## FeSiP6 (#12)
DFT (r2SCAN) results
compression modulus: 132 GPa

## SrPTe3 (#14)
r2SCAN+rVV10 results
avg. Bader vol. (Sr): 20.9 Å³
avg. Bader vol. (P): 18.9 Å³
avg. Bader vol. (Te): 41.4 Å³

## NiRhCuSb (nickel rhodium copper antimonide) (#216)
DFT (r2SCAN) results
reflectance (λ = 450 nm): 40 %
reflectance (λ = 550 nm): 38 %
reflectance (λ = 633 nm): 43 %
reflectance (λ = 650 nm): 47 %

## C16H19OP (P21)
r2SCAN+rVV10 results
Vzz at the P nucleus: -1.96 ×10²¹ V/m²
asymmetry parameter of the electric field gradient at P: 0.30
Vzz at the O nucleus: 8.62 ×10²¹ V/m²
asymmetry parameter of the electric field gradient at O: 0.02
size of the O NMR quadrupolar coupling CQ: 5.34 MHz
highest zero-field quadrupole resonance frequency of the O nuclei: 1.60 MHz